Calculated properties

tetragonal Sr$_{6}$As$_{3}$O$_{2}$ (I4/mmm) by r2SCAN+rVV10 => net moment 0.00 μB/atom